Simulation summary

With HSE06 + spin-orbit coupling, we obtain for the GaP/AlAs0.3125P0.6875 heterojunction on a (001) GaP substrate a CBM of AlAs0.3125P0.6875 relative to GaP of -0.595 eV, a VBM of GaP relative to AlAs0.3125P0.6875 of 0.319 eV, a theoretical band gap of GaP of 2.218 eV and a theoretical band gap of AlAs0.3125P0.6875 of 1.942 eV.
Calculations on a hexagonal V2AlC(0001)/orthorhombic NiSi(111) junction with r²SCAN+rVV10 yield a work of separation W_sep of 5.06 J/m2, a shortest distance across the interface of 2.37 angstrom and a work function difference (V2AlC minus NiSi) of 0.16 eV.
Calculations on a hexagonal InGaO3(11-20)/tetragonal CdSiAs2(101) junction with r²SCAN+rVV10 yield a work of separation W_sep of 0.75 J/m2, a shortest distance across the interface of 1.86 angstrom and an interface dipole of -0.55 eV.
With r²SCAN with HSE06 band edges, we obtain for PtGa2/Si(100) (remark: this method failed its lab check) an n-type Schottky barrier of 0.75 eV and a p-type Schottky barrier of 0.37 eV.
Calculations on As in place of Si at the interface of C54-TiSi2(311) on Si(111) (1.3×10¹⁴ per cm²) with r2SCAN (remark: the contact is strongly strained; an idealized interface; this method failed its lab check) yield a relative energy when substituting for Si in the bulk-like region of Si (main interface site = 0) of 0.80 eV, an energy change on moving the solute from the main interface site to a substitutional site in the 6th Si atomic layer of 0.73 eV, an energy at the substitutional site in the third Si atomic layer relative to the main interface site of 0.47 eV, an E(Si site, 1st atomic layer of Si) − E(main interface site) of 0.11 eV, a substitutional site energy on the Si site in the first atomic layer of C54-TiSi2, relative to the main interface site of 0.00 eV and a segregation-profile energy at the Si site in the bulk-like region of C54-TiSi2, zero at the main interface site of 0.19 eV.
Calculations on KNbO3/BiInO3 on BiInO3(001) with a dielectric-dependent hybrid + spin-orbit coupling yield a VBM of KNbO3 relative to BiInO3 of -0.223 eV, a theoretical band gap of KNbO3 of 2.703 eV and a theoretical band gap of BiInO3 of 3.432 eV.
With a dielectric-dependent hybrid + spin-orbit coupling, we obtain for the β-AlGaO3/β-Al1.25In0.25Ga0.5O3 heterojunction on a (−201) β-AlGaO3 substrate (remark: this method failed a lab check: barrier for holes) a VBM of β-AlGaO3 relative to β-Al1.25In0.25Ga0.5O3 of -0.151 eV.
With r²SCAN+rVV10, we obtain for a cubic ZrB12(111)/hexagonal MoSe2(0001) junction (remark: this method failed a lab check: work of separation) a work of separation W_sep of 0.40 J/m2.